DFT results

With r²SCAN, we obtain for a metal with a share of the trapped electrons at an O vacancy holding one H (charge -1; with two electrons trapped on metals) in amorphous In-Ga-Zn-O (In:Ga:Zn = 5:1:3) (remark: such values missed their lab check; a learned potential made the glass; most sites may ionize in a larger cell; most sites are probably less stable than at charge +1) a mean abs(C_Q) of ⁷¹Ga for 4 sites with Ga as that atom of 16.2 MHz, a lowest absolute value of e²qQ/h (C_Q) for ⁷¹Ga among 4 such sites occupied by gallium of 14.5 MHz, a greatest absolute value of e²qQ/h (C_Q) for ⁷¹Ga among 4 such sites occupied by gallium of 20.0 MHz and a 1σ scatter in the magnitude of C_Q(⁷¹Ga) over 4 sites occupied by Ga of 2.6 MHz.
With r2SCAN+rVV10, we obtain for CoCp2 adsorbed on α-cristobalite SiO2(101) with 4.9 F per nm² (coverage 0.61 per nm², intact) a Bader charge on the adsorbate (net, positive for electron loss) of 0.03 e, a vacuum level shift upon adsorption of -0.16 eV and an adsorbate spin magnetic moment from Hirshfeld partitioning (absolute value) of 0.97 μ_B.
Calculations on the reaction Zr-O + NH3 → Zr-NH2 + H-O of one molecule with one Zr-O bond in amorphous-phase Zr<sub>2</sub>Al<sub>2</sub>O<sub>7</sub> (at one 2.17 Å bond picked as typical, with the attacked Zr bonded to 8 O, and the leaving O to 1 Al and 2 Zr at angles of 97° and 112° to the bond) with PBE0-D3(BJ) on r2SCAN+rVV10 geometries (remark: not checked against measurements; a learned potential made the glass; other bonds change too; the search is unsure in glasses with a metal) yield a pre-reactive complex energy relative to the separated reactants (free molecule and empty glass) of 1.12 eV.
Calculations on vacancy-mediated vanadium diffusion in tungsten semicarbide (space group P-31m, no. 162) (on W's site, paired with a vacancy of W, rich limits set by the pure elements or spontaneous vacancies, ignoring other compounds) with PBEsol on r2SCAN geometries (remark: the same calculation in r2SCAN missed its lab check; diffusion in real samples may be far faster) yield a diffusion activation energy at the equilibrium vacancy concentration under W-rich conditions of 4.50 eV and a diffusion activation energy at the equilibrium vacancy concentration under C-rich conditions of 4.39 eV.
With rev-vdW-DF2//r2SCAN+rVV10, we obtain for diamond(100)-(2×1), with one H on each dimer atom, after adsorbing 1.0 O per nm² (1.01 nm² cell) (remark: a rebuilt layer, which a real surface needn't reach; r2SCAN+rVV10 missed its lab check on level shifts) a vacuum level offset between the modified and unmodified surfaces (modified minus unmodified), referenced to the bulk-like region of the slab of 0.24 eV.
Calculations on the protonolysis reaction WHBr<sub>4</sub>(g) + H<sub>2</sub>(g) → WH<sub>2</sub>Br<sub>3</sub>(g) + HBr(g) with ωB97X-D3(BJ) (ωB97X-V for some structures) yield an activation entropy at 298 K and 1 bar relative to the separated reactants on the doublet surface of -115.2 J/(mol K) and a ΔZPVE from the separated reactants to the doublet TS of 6.7 kJ mol⁻¹.
Calculations on the aqueous equilibrium [CrO2(OH)2] + H3PO4 ⇌ [CrO3(H3PO4)] + H2O (ligand, in any protonation state: phosphate) with r2SCAN-D4/SMD//B3LYP-D4 with no outer waters (remark: not checked against measurements, and ωB97M-V/SMD's mean absolute error on binding constants is 9.3 log units) yield a log K<sub>eq</sub> at 25 °C of -2.3.
With HSE06 on r2SCAN geometries, we obtain for an O atom (bonded to 3 In at 2.13 to 2.15 Å) in amorphous In-Ga-Zn-O (In:Ga:Zn = 10:1:1) (defect-free, quenched sample 5) (remark: such values missed their lab check; a learned potential made the glass) an oxygen-17 quadrupolar coupling C_Q of 5.03 MHz.
Calculations on O-deficient site (V_O) with added H close to the a-HfO<sub>2</sub>/a-SiO<sub>2</sub> interface (2.0 Å into the amorphous HfO2 from interface 1) with HSE06 (remark: one site in one model; the passivant doesn't stay bonded at the defect; this method missed its lab check) yield an isotropic part of the 177Hf hyperfine tensor at the atom with the largest spin, charge state +2 of 335.1 MHz.
Calculations on a defect pair of N-site C and an interstitial H atom in h-boron nitride (space group P6<sub>3</sub>/mmc, no. 194) (at the measured lattice, charge -1, spin 1/2, about C3v symmetry, nucleus: N with 3 B at 1.43 to 1.45 Å, 3.02 Å from the atom with the most spin, mean of 6 alike) with HSE06 (remark: this charge is never the stable one) yield a ¹⁴N A-tensor eigenvalue of smallest magnitude of -0.95 MHz, a ¹⁴N A-tensor eigenvalue of intermediate magnitude of -1.17 MHz, an A(¹⁴N) principal value (largest in magnitude) of -1.33 MHz and a core contribution to A<sub>iso</sub>(¹⁴N) of 0.23 MHz.
With ωB97X-D3(BJ), we obtain for the transition state of the gas-phase addition WOF4 + HBr → W(OH)BrF4 (singlet path) a r(H–Br) for the bond being broken of 1.61 Å, a bond order (Mayer) of the H–Br bond undergoing cleavage of 0.62, a r_W–Br (forming bond) of 2.74 Å, a Mayer's bond order for the nascent tungsten-bromine bond of 0.55, a r_H–O (forming bond) of 1.34 Å and a Mayer's bond order for the nascent hydrogen-oxygen bond of 0.30.
With rev-vdW-DF2, we obtain for the reaction Mo(C6H6)2* → Mo(C6H6)* + C6H6* on Mo(321) precovered with 10.8 NH per nm² (1.67 nm² cell) (remark: a lower path may have been missed) a Mo–C distance in the transition state, breaking bond of 2.75 Å, an imaginary frequency of the transition state (magnitude, rigid slab) of 30 cm⁻¹, a net atomic Bader charges summed over the adsorbate in the transition state of -0.35 e and a ZPE correction to the forward barrier of -0.09 eV.